Calculated properties

| crystal | space group | case | theory | remark | result | experiment |
|---|---|---|---|---|---|---|
| Ga3InAs3Sb | P3m1 | - | SOGGA | - | lowest optical phonon at the zone centre (negative if imaginary) 34.22 cm⁻¹ | - |
| cubic SrSnO3 | Pm-3m | +3% biaxial strain in the (111) plane, other dimensions held | HSE03 | - | calculated band gap 2.04 eV | unstrained SrSnO3 (perovskite, Pnma): optical gap = 4.06 eV |
| Al4InSb2As3 | I-4m2 | - | hybrid DFT (HSE06) | - | lowest optical phonon at the zone centre (negative if imaginary) 53.63 cm⁻¹ | - |
| Ga2Ni3IrCo2 | P-4m2 | under biaxial strain of +1.5% in the (001) plane, other dimensions fixed | AM05 | - | density of states within about 0.2 eV of the Fermi level 1.016 states/eV per atom; spin polarisation near the Fermi level -58.32 %; largest spin moment on one atom 1.542 μB | - |
| Mn3NbTi2 | P4/mmm | - | SCAN | doubtful: the k-mesh, or the interpolation on it, may be too coarse | density of states within about 0.2 eV of the Fermi level 0.934 states/eV per atom | - |
| BaMnSb2O8 | C2/m | spins parallel | GAM | - | net magnetic moment 0.25 μB per atom | - |
| NiFe2Hf3 | I4/mmm | I4/mmm-type order, 56% pairs of dissimilar atoms | hybrid DFT (HSE06) | - | density of states within about 0.4 eV of the Fermi level 0.444 states/eV per atom | - |
| AgCdHgBSe4 | I-4 | +2% uniaxial strain along [100] | hybrid DFT (HSE06) | - | calculated smallest direct gap 0.872 eV; energy relative to the unstrained cell 1.254 meV/atom; uniaxial stress, positive in tension 0.872 GPa | - |
| MgAt2 | I-42d | - | HISS | - | volume 46.4 Å³ per atom | - |
| Rb2NiF4 | I4/mmm | spins 120° spiral | WC | - | largest spin moment on one atom 1.691 μB; energy relative to the parallel start 0.018 meV per Ni atom | - |
| RuKF6 | R-3 | - | DFT (PBEsol) | doubtful | refractive index at 193 nm 2.103; extinction coefficient at 193 nm 0.392 | - |
| SiTe | Cmc2_1 | +0.75% axial strain in the [001] direction | hybrid DFT (HSE06) | - | calculated band gap 0.80 eV | unstrained SiTe (amorphous): optical gap = 1.24 eV (mobility edge to mobility edge transition, pump-probe reflectivity) |
| CuCa2O3 | Immm | P = 20 GPa | PBEsol+DMFT | - | largest lasting moment of a d shell in the paramagnet 0.277 μB; largest instantaneous moment of a d shell 0.811 μB; mass enhancement of the quasiparticles 2.459 | - |
| SnLi2Te3 | Imm2 | - | vdW-DF-C09 | - | formation energy -0.53 eV per atom | - |
| TiMgN2 | I4_1/amd | - | DFT (r2SCAN) | doubtful: the gap is so narrow that the bands may be crossed or inverted | calculated band gap 0.14 eV | - |
| Ni5Co | P4/mmm | under biaxial strain of +1.5% in the (001) plane, other dimensions fixed | HSE03 | - | calculated band gap 0.00 eV | - |